HfRhIrSn (F-43m)
functional: r2SCAN-L
ΔH_f: -0.7 eV/atom

AgAl7 (P2/m)
functional: SG4
mean atomic volume: 16 Å³/atom

LaY2LuO6 (P3m1)
functional: vdW-DF2
ΔH_f: -3.9 eV/atom

MoPd4 (R-3m), -1.5% biaxial strain in the (0001) plane
functional: DFT-HSE06
calculated band gap: 0.0 eV

Ba2CuO2F (R-3m)
functional: vdW-DF-cx
remark: doubtful
orientationally averaged effective hole mass (harmonic average): 4.913 m₀

AlBN2 (Pmn2_1)
functional: DFT-r2SCAN
lowest q = 0 optical phonon frequency ν_opt (minus sign if imaginary): 295.1 1/cm
Tr(κ_L)/3 at 300 K: 58.72 W/m-K
Tr(κ_L)/3 at 300 K with zero isotopic mass variance: 59.95 W/m-K

GaAlNP (P3m1), at p = 3 GPa
functional: B1WC
mean atomic volume: 15 Å³/atom

FeCu2Ga4 (I4/mmm), -3% (100) biaxial strain
functional: DFT-r2SCAN
density of states within about 0.2 eV of the Fermi energy: 0.467 states/eV per atom
half-trace of the in-plane stress tensor (compression negative): -8.825 GPa

TiTaNb4N6 (P-6m2)
functional: DFT-HSE06
ΔH_f: -1.3 eV/atom

CaInN (P4/nmm), on the lattice of SrInN
functional: optB86b-vdW
density of states within about 0.2 eV of the Fermi energy: 0.150 states/eV per atom

SrNiTeO6 (P312), +2.4% biaxial strain in the (0001) plane
functional: DFT-r2SCAN
remark: without LO-TO splitting
highest optical phonon frequency at Γ: 687 1/cm

SrN3Cl (P21/m)
functional: DFT-HSE06
Sr–neighbour distance averaged over the 14 closest atoms: 3.134 Å

Mg4InSn (P4/mmm)
functional: DFT-r2SCAN
mean atomic volume: 26 Å³/atom

B3GaP4 (P3m1)
functional: DFT-r2SCAN
remark: without LO-TO splitting
highest optical phonon frequency at Γ: 766 1/cm

niobium(II) oxide (NbO) (R-3m)
functional: DFT-PBEsol
lowest q = 0 optical phonon frequency ν_opt (minus sign if imaginary): 252.8 1/cm

ScSn (Cmcm)
functional: MGGAC
density of states within about 0.2 eV of the Fermi energy: 0.518 states/eV per atom
⟨v_F⟩: 4.726 10⁵ m/s